DFT results

Crystal, Symmetry, Case, Method, Remark, Result
CrFe2Rh, I4/mmm, -, DFT (PBEsol), doubtful; without LO-TO splitting, highest optical phonon frequency at Γ 263 cm^-1
YPt2Pd3, C2/m, -, DFT (PBEsol), -, N(E) within ~0.4 eV of E_F 0.821 states/eV per atom
YZr3(0001), P6_3/mmc, film thickness 10.4 Å, r2SCAN meta-GGA, -, workfunction 3.79 eV
LaZn2As2, -, "thin (10-11)-oriented layer, film thickness ~10 Å, plane indexed on the ordered lattice, Ga replacing the outermost Zn atoms", HSE06 hybrid DFT, -, workfunction 3.54 eV
Rb2Ag4S3, C2/m, "Se incorporated on the S sublattice (Se_S) (site 2 of 3), on 1 of 12 sublattice sites", r2SCAN meta-GGA, -, calculated maximum gap around the Fermi energy 0.431 eV; calculated highest occupied to lowest unoccupied eigenvalue gap 0.431 eV
FePtNi4, P2/m, -, rev-vdW-DF2, -, N(E) within ~0.4 eV of E_F 1.135 states/eV per atom; spin polarisation in the vicinity of the Fermi level -56.47 %; maximum local spin moment 2.908 μ_B
Ta3NbMo4, P4/mmm, "vanadium incorporated on the Nb sublattice, on 1 of 4 sublattice sites", r2SCAN meta-GGA, -, unit-cell parameter a 4.537 Å; lattice parameter c 6.417 Å; ⟨d⟩ from the doped site to its 8 NNs 2.749 Å; relative change in volume per atom -0.811 %
rock-salt SnSe, Fm-3m, "O incorporated on the Se sublattice (O_Se), on 1 of 27 sublattice sites", DFT (PBEsol), -, unit-cell parameter a 5.923 Å; ⟨d⟩ from the doped site to its 6 NNs 2.895 Å; relative change in volume per atom -0.475 %